Calculated properties

- Cu4Si (space group I4/m): WC D(E) averaged from about 0.2 eV below to about 0.2 eV above E_F 0.260 states/eV per atom